BaLaAlO4 (space group P2_12_12_1, no. 19) / hybrid DFT (HSE06) / net magnetization 0.00 μB/atom
KTlCl4 (space group I41/a) / r2SCAN+rVV10 / net magnetization 0.00 μB/atom
HoRu2B2 (space group Fddd, no. 70) / DFT (r2SCAN) (remark: 4f moments left out) / net magnetization 0.00 μB/atom
PdB2O4 (space group I-42d, no. 122) / r2SCAN0 / net magnetization 0.00 μB/atom
Co3Ni (space group P6_3/mmc, no. 194) / DFT (r2SCAN) / net magnetization 1.51 μB/atom
In7Te10 (space group R32, no. 155) / hybrid DFT (HSE06) / net magnetization 0.00 μB/atom
Pt5Se2 (space group C2/c, no. 15) / DFT (r2SCAN) / net magnetization 0.00 μB/atom
La5C2I9 (space group P-1, no. 2) / r2SCAN+rVV10 / net magnetization 0.00 μB/atom
Ag2SiSe3 (space group Cmc21) / DFT (r2SCAN) / net magnetization 0.00 μB/atom
YTa7O19 (space group P-6c2) / DFT (r2SCAN) / net magnetization 0.00 μB/atom
Tl2GeO3 (space group Cmc2_1, no. 36) / DFT (r2SCAN) / net magnetization 0.00 μB/atom
Ga2BiSb (space group I-42d, no. 122) / DFT (PBEsol) / net magnetization 0.00 μB/atom